Computed values

| formula | space group | case | theory | remark | E$_{f}$ [eV atom⁻¹] |
|---|---|---|---|---|---|
| NaLi3ZrSe2S2 | Cmm2 | - | PBEsol | - | -1.25 |
| CsHTe | P2$_{1}$/m | - | HSE06 | - | -0.64 |
| Al$_{6}$Mn$_{5}$ | Immm | - | rev-vdW-DF2 | doubtful: it includes the strain energy of another functional's geometry | -0.19 |
| AlPt$_{6}$Hf | Amm2 | - | r2SCAN | - | -0.94 |
| Sn$_{2}$CaPbO$_{6}$ | P4/mmm | - | SCAN+rVV10 | - | -1.99 |
| Ge$_{6}$SSe$_{4}$Te | Cm | - | vdW-DF-cx | doubtful: it includes the strain energy of another functional's geometry | -0.26 |
| CsCuSe | Cmcm | - | PET-MAD-S 1.6+D3(BJ) (machine-learned potential) | - | -0.81 |
| Hf5C4N | Immm | - | HSE06 | - | -1.27 |
| Ga$_{2}$B$_{2}$N$_{3}$P | R3m | - | r2SCAN+rVV10 | - | -0.48 |
| SbP3 | R3 | - | LAK | - | 0.11 |
| Cs2PdF6 | Fm-3m | - | PET-MAD-S 1.6 (machine-learned potential) | - | -2.38 |
| VTaN | P4/nmm | - | PBEsol | - | -1.01 |
| PtPdSi4 | R-3m | - | LDA | - | -0.38 |
| Ag$_{3}$Au$_{2}$ | R$\bar{3}$m | - | MS-B86bl | doubtful: it includes the strain energy of another functional's geometry | -0.04 |
| GaNiCr$_{4}$S$_{8}$ | F$\bar{4}$3m | - | TM | doubtful: it includes the strain energy of another functional's geometry | -0.76 |
| ZrSi$_{3}$CGe$_{3}$ | P3m1 | - | rSCAN | doubtful: it includes the strain energy of another functional's geometry | -0.04 |
| SnNiPd$_{2}$ | P4/mmm | - | HSE06 | - | -0.47 |
| Hf$_{2}$ZrSe$_{6}$ | P$\bar{3}$1m | - | rev-vdW-DF2 | - | -1.35 |
| CaGaSbS | R3m | - | HSE06 | - | -1.03 |
| Sn$_{2}$Zn$_{2}$Rb$_{3}$Cs | Pm | - | LDA | - | -0.18 |
| Bi$_{2}$PdZr$_{6}$ | P$\bar{6}$2m | - | r2SCAN-L | - | -0.39 |
| triclinic In3TeSeS2 | P-1, no. 2 | P-1 chemical order, 80% hetero-pairs | r2SCAN | - | -0.59 |
| BaSrCrNbO6 | F-43m | spins ferromagnetic | HSE06 | doubtful: it includes the strain energy of another functional's geometry | -2.94 |
| Ge$_{4}$SSe$_{6}$Te | P3m1 | - | HSE06+D3(BJ) | - | -0.17 |